Q: What does DFT (r2SCAN) give for oxygen-vacancy–sulfur complex near the interface of an amorphous SiO₂ film on amorphous InGaZnO₄ (distance from interface 1 into the amorphous InGaZnO₄: 6.4 Å) (remark: one site in one model; a metastable level in HSE06; the glass itself may hold the carrier; the same calculation in HSE06 missed its lab check)?
A: The ε(+1/0) − E_VBM, a-InGaZnO₄ is 0.12 eV.